Calculated properties

Within DFT-r2SCAN, Ta₅Zn (space group No. 65) is found to have a 450 nm reflectance of 52 %, a 550 nm reflectance of 59 %, a 633 nm reflectance of 61 % and a 650 nm reflectance of 61 %.